DFT results

## clean (100) surface of TiN, (cyclopentadienyl)indium adsorbed on a full inhibitor layer of aniline (bound by aniline → C6H6N* + ½ H2; 4.5 per nm²), less one molecule per cell,, supercell area of 1.78 nm²
r²SCAN+rVV10 results
remark: its electronic state is in doubt
nearest-neighbour distance from the molecule's In to inhibitor C: 3.68 angstrom
z-position of the precursor In relative to the top heavy atom of the undisturbed layer: 1.7 angstrom
net Bader charge of the adsorbed molecule: 0.01 e